Calculated properties

## hexagonal LaHfB4 (space group P6/mmm)
r2SCAN meta-GGA results
volume: 11.7 A^3/atom